DFT results

Calculations on Pb2ZrFeO6 (space group Fm-3m) with PBEsol yield a magnetic moment of 0.2 μB per atom.